formula, space group, case, method, remark, result, experimental value
CaRh3Ge2, P6/mmm, -, HSE06, -, formation enthalpy -0.90 eV/atom, -
V4RhPt, F-43m, -, revTPSS, -, average DOS within approximately ±0.2 eV of the Fermi level 0.896 states/eV per atom, -
Hf2PdSb3, P-4m2, -, TPSS, -, mean atomic volume 21.9 Å³/atom, -
N-niobium pentoxide, C2/m, ε_biax = -3.6% in the (001) plane, r2SCAN, doubtful: the cell isn't fully relaxed, effective mass of electrons 0.89 mₑ, unstrained Nb2O5 (phase not stated): electron mass 3 m_e (density-of-states)
TiCr2NbO8, C222, at p = 1.5 GPa, vdW-DF-cx, -, average DOS within approximately ±0.4 eV of the Fermi level 0.284 states/eV per atom; DOS spin polarization near E_F 98.66 %; maximum spin magnetic moment on a single atom 2.337 μB, -
CsRuO3, P2_1/c, -, PBEsol, not the ground state, formation enthalpy -1.26 eV/atom, -
Mn3Fe3PtNi, P4mm, -, PET-OMat-S (machine-learned potential), -, mean atomic volume 11.9 Å³/atom, -
Sc4Se3Te3, R-3m, -, HSE06+D3, -, a-axis lattice constant 3.984 Å; unit cell dimension c 59.52 Å; ρ_calc 4.869 g/cm^3; mean NN distance 2.758 Å; shortest Sc nearest-neighbour distance 2.614 Å; longest Sc–neighbour distance in the first coordination sphere 2.867 Å, -
carbon dioxide, Cmce, -, GW (G0W0@PBE), -, theoretical E_g (direct) 11.03 eV, -
FePt4PdSb, P4/mmm, -, optPBE-vdW, -, total magnetic moment per atom 0.00 μB per atom, -
C8H18N2Te4, C2/m, -, CHGNet 0.3.0+D3(BJ) (machine-learned potential), doubtful: it relaxed to a cell whose proportions differ from the given one's by over 8%, wavenumber of the lowest-lying optical phonon at the Brillouin zone centre (negative if imaginary) -65.77 cm⁻¹, -
Sc2CoGaGe, C2/m, -, SevenNet-l3i5 (machine-learned potential), -, formation enthalpy -0.70 eV/atom, -
V4Pd, Fmmm, at p = 12 GPa, r2SCAN, -, K_0 248 GPa, -
Ti2Nb3Ru5, P4/mmm, -, PBEsol, -, theoretical band gap 0.00 eV, -
Zr2GeC MAX phase, P63/mmc, -, BEEF-vdW, -, mean atomic volume 16.7 Å³/atom, -
CdMn3Se2Te2, R3m, -, MACE-MPA-0 (machine-learned potential), not the ground state, K_0 40 GPa, -